First-principles data

With r2SCAN+rVV10, we obtain for a C atom (bonded to F and 2 C, and to Cu of the surface; one of 2 alike) of intact adsorbed hexafluorobutadiene on bare Cu(111) (coverage 1.14 per nm²) a C–F bond length of 1.35 angstrom, a lower end of the C–C bond-length range of 1.37 angstrom, a d_max(C–C) of 1.50 angstrom, a C–Cu bond length to the surface of 2.42 angstrom and a height relative to the topmost heavy atom of the surface before adsorption of 2.3 angstrom.
With r2SCAN+rVV10, we obtain for a C atom (in C4F5; bonded to 2 F and C; 2.6 Å above the adsorbate-free surface's top heavy atom) of reacted hexafluorobutadiene (split into C4F5 (on Si) and F (on Si)) on (2×1)-reconstructed Si(100) surface with each dimer atom capped by one H (at a coverage of 0.85/nm²) (remark: other products may be lower) a C–F bond length of 1.31 angstrom and an internuclear distance of the carbon-carbon bond of 1.33 angstrom.
Calculations on a C atom (bonded to 2 F, and to 2 Rh of the surface) of intact adsorbed CF2 on clean Rh(111) (at a coverage of 1.01/nm²) with r2SCAN+rVV10 yield a C–F bond length of 1.36 angstrom, a C–Rh bond length to the surface of 2.01 angstrom and a height relative to the topmost heavy atom of the surface before adsorption of 1.6 angstrom.
With r2SCAN+rVV10, we obtain for a C atom (bonded to 3 F and C) of intact adsorbed CF3COOH on hydroxylated monoclinic HfO2(-111), with 2.3 terminal OH and 2.3 bridging OH per nm² (coverage 0.76 per nm²) (remark: at best metastable, as a reacted form is lower; a bond of the surface opens) a C–F bond length of 1.34 angstrom, an internuclear distance of the carbon-carbon bond of 1.55 angstrom and a height relative to the topmost heavy atom of the surface before adsorption of 1.6 angstrom.